(111)-oriented SbTe<sub>5</sub> surface (P2/m) / r²SCAN+rVV10 / E<sub>surf</sub>: 0.3 J m⁻²
ordered Cd<sub>0.5</sub>Zn<sub>0.5</sub>SnAs<sub>2</sub> (I-4) / r2SCAN / shear modulus G: 30 GPa / Young's modulus: 77 GPa
(110)-oriented Nb<sub>4</sub>NiGa surface (P4/mcc), spin-paired calculation / r2SCAN / E<sub>surf</sub>: 2.6 J m⁻²
Sr<sub>2</sub>BeO<sub>3</sub> (C2/c) / r2SCAN / density: 4.38 g/cm³ / E<sub>compound</sub> − E<sub>competing</sub> phases: 83 meV atom⁻¹ / atomisation energy per atom: 5.55 eV per atom
ordered Sc<sub>2</sub>Se<sub>0.5</sub>S<sub>2.5</sub> (C2/m) / a fit to the RPA's screening (on r²SCAN's bands) / range-separation parameter: 1.27 Å⁻¹
Hf<sub>3</sub>Ni<sub>5</sub> (Cmcm) / r2SCAN / cell volume per atom: 14 A^3/atom
Ag<sub>2</sub>CdGeTe<sub>2</sub>S<sub>2</sub> (C2) / HSE06 / computed direct gap E<sub>g</sub>^dir: 1.04 eV
gadolinium indate (GdInO<sub>3</sub>) (P6<sub>3</sub>cm), Cu interstitial / r2SCAN / volume occupied by a single inserted Cu atom: 11.3 Å³ / change in total cell magnetisation on addition of one copper atom: 0.00 Bohr magnetons
1H-CaAlSi (P-6m2), (10-11) surface / r2SCAN / E<sub>surf</sub>: 0.8 J m⁻²
(131)-oriented PrNiGe<sub>2</sub> surface (Cmcm) / r2SCAN / r2SCAN-calculated oxygen adsorption energy ΔE_O: -1.02 eV / r2SCAN-calculated carbon adsorption energy ΔE_C: 2.94 eV / E<sub>ads</sub>(C) − E<sub>ads</sub>(O) (r2SCAN): 3.96 eV
Nb<sub>4</sub>O<sub>5</sub> (P4<sub>2</sub>/nmc) / r2SCAN / magnetic moment: 0.0 Bohr magnetons per atom
(112)-oriented AgAu<sub>5</sub>Al surface (P4/mmm) / r2SCAN / E<sub>surf</sub>: 0.9 J m⁻²